Calculated properties

- the reaction cyclo[C(CH3)CH2CH2CH2CH]* → cyclo[C(CH3)CH2CH2CHCH]* + H* on Ru(0001): harmonic transition-state theory on optB88-vdW//rev-vdW-DF2 (remark: the same calculation in rev-vdW-DF2 missed its lab check on barriers) log₁₀ of the forward rate constant kf (s⁻¹) at 200 °C 10.9, log₁₀ of the forward rate constant kf (s⁻¹) at 300 °C 11.3, log₁₀ of the forward rate constant kf (s⁻¹) at 400 °C 11.6, log10 of the backward rate constant in site⁻¹ s⁻¹ at 300 °C and unit coverages 7.0, log10 of the probability of reaction per surface impingement from the gas at 300 °C 0.0
- SiO2 on Si(001) under 1.5% biaxial tension, O atom (bonded to 2 Si at 1.60 to 1.62 Å with an angle of 149°; 4.3 Å from the defect's centre; 4.2 Å into the amorphous SiO2 from the interface) at interstitial H (charge -1; 5.3 Å into the amorphous SiO2 from the interface) in a stack: r2SCAN ΔSCF on HSE06 geometries (remark: atoms' shifts narrowly missed their lab check; one small model of the interface) O 1s BE shift (reference: mean peak position inside the amorphous SiO₂, defect absent) -0.78 eV
- bare W(110), bis(cyclopentadienyl)dimethylhafnium adsorbed on a full inhibitor layer of bis(dimethylamino)dimethylsilane (bound by SiMe2(NMe2)2 → SiC4H12N* + C2H6N*; 1.3 per nm²), less one molecule per cell,, 1.48 nm² cell: transition-state theory on optB88-vdW//r2SCAN+rVV10 (remark: not checked against measurements; with estimated vibrations) Ea(molecular desorption, 250 °C) in the Arrhenius rate law 1.66 eV, common logarithm of k_des in s⁻¹ for the molecularly adsorbed species leaving intact at 150 °C 0.5, common logarithm of k_des in s⁻¹ for the molecularly adsorbed species leaving intact at 250 °C 4.3, common logarithm of k_des in s⁻¹ for the molecularly adsorbed species leaving intact at 350 °C 6.8
- gaseous MoOI3: ωB97M-V//PBE0-D3(BJ) 2S+1 of the ground state 2
- dissociation of adsorbed MoO₂Cl₂ into MoO₂Cl* and Cl* on Si-terminated t-MoSi₂(112) (tetragonal): harmonic transition-state theory on rev-vdW-DF2 (remark: this method missed its lab check on barriers) log₁₀ of the forward rate constant kf (s⁻¹) at 200 °C 10.9, log₁₀ of the forward rate constant kf (s⁻¹) at 300 °C 11.2, log₁₀ of the forward rate constant kf (s⁻¹) at 400 °C 11.4, log10 of the probability of reaction per surface impingement from the gas at 300 °C 0.0
- wurtzite AlN carrying Mg on the cation sublattice at 2.08% site occupancy and O on the anion sublattice at 2.08% site occupancy, fully relaxed Al₄₇MgN₄₇O supercell, one special quasi-random structure: r2SCAN+rVV10 cell volume normalised by the number of cation sites 20.80 Å³, axial ratio c/a 1.601, u_avg (wurtzite internal parameter) 0.3820
- Cd–I pair (neutral atoms, isolated), collision treated classically, repulsive wall only, lowest state found, as a function of relative translational energy: scalar-relativistic PBE0 (remark: not checked against measurements) momentum transfer cross-section σmt at a collision energy of 100 eV 5.54 Å², momentum transfer cross-section σmt at a collision energy of 300 eV 3.62 Å², momentum transfer cross-section σmt at a collision energy of 1000 eV 2.06 Å², momentum transfer cross-section σmt at a collision energy of 3000 eV 1.11 Å²
- Al₃Ni₂(011̄1) (P3̄m1, no. 164), outer planes as cut: Ni/Al/Ni/Al at depths of 0.0/0.5/1.1/1.4 Å, axes: 4.0 × 4.0 × 4.9 Å: r2SCAN+rVV10//rev-vdW-DF2 (remark: not checked against measurements) electron work function 4.57 eV
- clean (001) surface of monoclinic HfO₂, ordered monolayer of the thiol C6H6S (R-SH → RS* + H*, R = phenyl, H* on a surface anion): r2SCAN+rVV10 on rev-vdW-DF2 geometries (remark: not checked against measurements; a small difference, which magnifies errors; at one density or more, includes a rearrangement of the surface) grafting energy per additional molecule between grafting densities of 2.53 and 3.79 nm⁻² (negative = favourable) -1.5 eV
- non-crystalline In–Ga–Zn oxide with [In]:[Ga]:[Zn] = 3:1:1, In atom (bonded to 6 O; 3.37 Å from the defect) at an O vacancy (charge +2; the missing O was bonded to 1 In and 2 Ga; nearest metals Ga at 2.0 Å, In at 2.1 Å, Ga at 2.3 Å, Zn at 2.7 Å and In at 3.4 Å): HSE06 on r2SCAN geometries (remark: such values missed their lab check, which had only other elements; a learned potential made the glass; the sign means little, as η is near 1) ¹¹⁵In C_Q -150 MHz
- gaseous SnH2(CF3), name: dihydrido(trifluoromethyl)tin: ωB97M-V//ωB97X-D3(BJ) E(cation//cation) − E(cation//neutral) -0.95 eV, E(anion, optimized) − E(anion, neutral geometry) -0.64 eV
- one oxygen atom replacing aluminum in the outermost plane of the aluminum-terminated (110) face of gamma-TiAl, indices with respect to the four-atom unit cell, O leaves the site during geometry optimization: RPBE on rescaled rev-vdW-DF2 geometries (remark: the same calculation in rev-vdW-DF2 missed its lab check on pure metals) substitution energy of O for Al (O referenced to gas-phase H₂O minus H₂, Al to solid Al) -0.16 eV, solute segregation energy (zero at the corresponding site 5.5 Å deep, negative where this site is more stable) -1.02 eV
- ruthenium aluminide (Pm3̄m, no. 221), freestanding [110]-oriented nanowire, 1.2 nm in diameter,, 36 atoms per unit cell, composition Al₁₈Ru₁₈, T = 300 K, transport along the wire axis: RPBE on rescaled r2SCAN geometries (remark: not checked against measurements; functionals differ widely on its moments) conductance in the ballistic limit (Fermi energy shifted by -0.2 eV) 8.89 G₀, conductance in the ballistic limit (Fermi energy shifted by -0.1 eV) 6.47 G₀, conductance in the ballistic limit (Fermi energy shifted by +0.1 eV) 5.89 G₀, conductance in the ballistic limit (Fermi energy shifted by +0.2 eV) 5.02 G₀
- α-quartz silica, carbon-carbon pair (C_Si–C_O), charge -1, spin 1/2, about C1 symmetry, nucleus: C with 3 O at 1.39 to 1.42 Å and 1 C at 1.50 Å, part of the defect, 1.5 Å from the atom with the most spin: DD-PBE0 on HSE06 geometries (remark: this charge is never the stable one) carbon-13 contact hyperfine coupling -33.6 MHz, dipolar ¹³C hyperfine coupling constant T (A∥ = a_iso + 2T) 1.55 MHz, ∫(ρ↑ − ρ↓) dV over the atom's Voronoi cell 0.006 electrons
- Li atom dissolved interstitially in amorphous Si₃N₄, charge state +1, averaged over the lowest-energy site in each cell: DFT (r2SCAN) (remark: a learned potential made the glass; the guest binds to a flaw of the glass in some cells) net atomic charge of Li from Bader analysis 0.89 e, N↑ − N↓ 0 μB
- a free-standing (101) film of 6 cation layers cut from rutile (P42/mnm) SnO2, with 1 HF taken up on each face per 27 Å² cell: r2SCAN+rVV10 (remark: not checked against measurements) diagonal component of the surface stress tensor along the 4.75 Å cell edge (tension positive) 1.12 N/m, surface stress perpendicular to the 4.75 Å cell edge (tensile positive) 1.75 N/m, unsigned shear surface stress along the cell's 4.75 Å side 1.40 N/m
- SiF₄ on hydroxyl-covered wurtzite ZnO (101̄0) with μ1-OH, bridging OH and H₂O densities of 3.0, 3.0 and 3.0 nm⁻², respectively, undissociated, 0.75 molecules/nm²: r2SCAN+rVV10 net Bader charge of the adsorbate -0.06 e, change in vacuum level on adsorption 0.72 eV
- BN (F-43m), N on B's site, in its lowest form at each charge: DFT (r2SCAN) (remark: not checked against measurements) relaxation volume of the defect with charge +1, electron chemical potential at the VBM 1.6 Å³, defect relaxation volume in charge state +1 at EF = E_CBM 2.1 Å³, slope of defect formation energy vs. (001) biaxial tensile strain, charge state +1, Fermi level at VBM -62 meV/%, dE_f/dε for uniaxial stress ∥ [110] (ε > 0 in tension, q = +1, EF = E_VBM, min. over orientations) -106 meV/%, maximum strain derivative of the defect formation energy over orientations, uniaxial tension along [110], charge state +1, Fermi level at the VBM 44 meV/%
- second transition state in the aqueous cleavage of the B-O bond of [B(OH)F2-OSiH3]⁻ (a cluster model of borosilicate glass) by OH⁻, 3 further explicit waters, etchant at 1 mol/L, dissociative path; at this point: B-O forms and H transfer: ωB97M-V/SMD//B3LYP-D4 (remark: continuum solvation is poor at so high a charge) IAO charge on the central B atom 0.98 e, leaving O atom charge (IAO) -1.05 e, Wiberg bond index of the forming B–O bond 0.26
- amorphous InGaZnO₄ (a-InGaZnO₄), In atom (bonded to 6 O; 3.09 Å from the defect) at an O vacancy holding one H (charge -1; as H on metal; the missing O was bonded to 3 In and 1 Zn; nearest metals Zn at 1.6 Å, In at 1.9 Å, In at 2.4 Å, In at 2.4 Å and Ga at 3.5 Å): DFT (r2SCAN) (remark: not checked against measurements; a learned potential made the glass; metals trap two of the electrons, and in HSE06 such forms are almost never as stable as charge +1; without the cell's charged background, about 0.2 eV higher per unit of positive charge; with the core hole its sign may differ) initial-state chemical shift of the In 1s binding energy from its mean in the defect-free film -0.07 eV, initial-state In 1s core-level binding energy shift relative to the same atom in the defect-free structure -0.12 eV
- Pca2_1 ZrO₂ (100) slab in vacuum (4 cation layers), polar axis along c, clean surfaces: r2SCAN+rVV10 (remark: not checked against measurements; it may have no barrier to the lower form; only metastable) average bond length of 2-fold coordinated O at the surface with the higher vacuum level 1.97 Å, average Bader charge of O bonded to 2 cations at the surface with the higher vacuum level -1.21 e, average bond length of 3-fold coordinated O at the surface with the higher vacuum level 2.15 Å, average Bader charge of O bonded to 3 cations at the surface with the higher vacuum level -1.36 e
- Ga on As's site near the interface of pseudomorphic Al0.25Ga0.75As on GaAs(001), 4.9 Å into the Al0.25Ga0.75As from interface 1, at a site bonded to 1 Al + 3 Ga: DFT (r2SCAN) (remark: one site in one model; not converged with the cell's size; the same calculation in HSE06 missed its lab check) effective correlation energy U_eff at charge state +1 0.13 eV
- asymmetric 35.4° grain boundary (1 -4 1)/(-11 -4 5) (Σ27) in fluorite CoSi2: RPBE (remark: not checked against measurements; may depend on the cell's size) GBE 1.17 J/m2
- monoclinic gallium oxide, hydrogen-lithium pair (Hᵢ–Li_Ga), Cs-symmetric center with net charge -1 at a 4-coordinated gallium position: PBEsol at r2SCAN's lattice length of the defect's H-O bond 0.984 Å, H···O distance from the defect H atom to the nearest acceptor it points toward 2.206 Å, mean separation of the defect's lithium atom from 2 neighbouring oxygen atoms 1.809 Å
- Zr2Ir (I4/mcm), r2SCAN structure: DFT-PBEsol (remark: the lattice has imaginary phonons at 295 K in one or more functionals) Fermi velocity averaged over the Fermi surface 3.04 ×10⁵ m/s
- pristine C54 TiSi₂(001), surface Si atom (bonded to 4 Ti and 3 Si, and to Zn of the adsorbate; level with the adsorbate-free surface's top heavy atom; one of 2 alike) beside intact adsorbed ZnEt2, coverage = 0.64/nm2: r2SCAN on r2SCAN+rVV10 geometries (remark: the thin slab distorts; the surface is metastable, as it has a lower form) ground-state q_Bader(Si) -0.56 e, Bader atomic charge q(Si) in the core-hole final state, hole charge counted -1.09 e
- silicon vacancy defect on the (211)-oriented surface of CuAl₂-type Ta₂Si terminated by Si atoms, ideal bulk-truncated surface: DFT (r2SCAN) (remark: not checked against measurements; its lowest form is Ta vacancy plus Ta on Si's site; may include the magnetism of the slab's underside; another, rearranged cut of this plane is lower; this ideal face wouldn't be stable in equilibrium) 300 °C effective formation energy referred to the bulk crystal at stoichiometry 1.22 eV
- bare cobalt(0001), reaction HfCp(NMe2)3 → Hf(NMe2)3* + C5H5* (HfCp(NMe2)3 = (cyclopentadienyl)tris(dimethylamido)hafnium), 0.84 nm² surface unit cell, gas-phase pressure of 10 Pa: transition-state theory on r2SCAN+rVV10 (remark: this method missed its lab check on sticking probabilities; crowded by its periodic images; from a constrained structure, not a true saddle; with estimated vibrations) log10 of the pre-exponential factor for the reaction from the adsorbed state in s⁻¹ at 250 °C 17.3, log k (base 10, k in s⁻¹) for the surface reaction from the adsorbed state at 250 °C 7.9
- clean NiAl(110) with adsorbed CO, undissociated, 1.08 molecules/nm²: RPBE closest bonding distance of adsorbate C to surface Ni 1.78 Å
- Hf(NEt2)4 adsorbed on Si(100)-(2×1), with one Cl on each dimer atom, coverage 0.42 per nm², intact: r2SCAN+rVV10 (remark: not checked against measurements; the gap nearly closes, so it's sensitive to the cell and method) E_ads (negative for stable adsorption) -0.72 eV
- non-crystalline Ga-Zn oxide of metal composition Ga:Zn = 5:1, Ga atom (neighbours O at 1.84, 1.86, 1.87 and 1.95 Å; nearest metal Ga at 2.96 Å; 3.73 Å from the defect) at an O vacancy (charge +1; the missing O was bonded to 3 Ga; nearest metals Ga at 1.7 Å, Ga at 1.8 Å, Ga at 2.3 Å, Ga at 3.4 Å and Ga at 3.4 Å): DFT (r2SCAN) (remark: not checked against measurements; a learned potential made the glass; this method's Ga and In couplings were 30 to 70% too small in two measured radicals; the isotropic part lacks core polarization; this form is never the stable one in HSE06) isotropic component of the ⁶⁹Ga hyperfine coupling tensor 43.4 MHz, gallium-69 principal hyperfine value of least magnitude 41.1 MHz, ⁶⁹Ga hyperfine tensor eigenvalue of second-largest magnitude 41.6 MHz, ⁶⁹Ga hyperfine coupling Azz (largest-magnitude principal value) 47.6 MHz
- non-resonant production of the fragment ion pair Y⁺ + OH⁻ by electron impact on gaseous Y(OH): CCSD(T)//ωB97X-D3(BJ) (remark: not checked against measurements; a ground state's spin is unsure) thermochemical threshold at 0 K 10.08 eV